Calculated properties

SevenNet-0 (machine-learned potential) predicts that Ca3AlGa2Si2TaO14 (C2, No. 5) has a ΔEf of -2.8 eV/atom.